| compound | space group | system | method | result |
|---|---|---|---|---|
| Y4CoPd(001) surface | C2/c | 5.1 Å film | DFT-LDA | density of states within about 0.2 eV of the Fermi energy 0.935 states/eV per atom |
| Ni6AlTe2 | Cm | neutral native Te interstitial, 36-atom cell | r²SCAN+rVV10 | density of states within about 0.4 eV of the Fermi energy 0.647 states/eV per atom |
| tetragonal double perovskite barium holmium tantalate | - | - | r²SCAN | calculated energy gap between occupied and unoccupied states 2.813 eV |
| RuIr3 | P63/mmc | Ni substitutional on Ir, 1 in 18 | DFT-LDA | density of states within about 0.4 eV of the Fermi energy 1.115 states/eV per atom |